DFT results

MgTiN2 [R-3m] by r2SCAN => mass per unit volume 4.27 g/cm^3, energy relative to the most stable decomposition products -120 meV per atom, E_coh 5.56 eV atom⁻¹
GaHgLa [P6_3mc] by r2SCAN => mass per unit volume 8.97 g/cm^3, energy relative to the most stable decomposition products 14 meV per atom, E_coh 3.10 eV atom⁻¹, DOS at the Fermi level 0.07 per eV per atom
TaTe5 [Cmcm] by r2SCAN+D4 => mass per unit volume 7.04 g/cm^3, energy relative to the most stable decomposition products 65 meV per atom, DOS at the Fermi level 0.43 per eV per atom
B1 ScSe by r2SCAN => mass per unit volume 5.06 g/cm^3, E_coh 5.08 eV atom⁻¹, DOS at the Fermi level 0.599 per eV per atom
Co16Ge8MoTi7 [Fm-3m] by r2SCAN => mass per unit volume 8.26 g/cm^3, energy relative to the most stable decomposition products 13 meV per atom, E_coh 4.97 eV atom⁻¹, DOS at the Fermi level 0.19 per eV per atom
Sc2TiCo5B2 [P4/mbm] by PBEsol => mass per unit volume 6.79 g/cm^3, energy relative to the most stable decomposition products -32 meV per atom, DOS at the Fermi level 0.29 per eV per atom
Nb20Ge14C [P31m] by r2SCAN => mass per unit volume 8.40 g/cm^3, E_coh 5.96 eV atom⁻¹, DOS at the Fermi level 0.428 per eV per atom
NaO2Tl [R-3m] by r2SCAN+rVV10 => mass per unit volume 8.14 g/cm^3, energy relative to the most stable decomposition products -162 meV per atom, E_coh 3.56 eV atom⁻¹